DFT results

InGaTeS5 (P1) | TPSSh (remark: doubtful: it includes the strain energy of another functional's geometry) | energy relative to the composition-weighted average of In2TeS5 and Ga2TeS5 in their P1 forms 1.712 meV per atom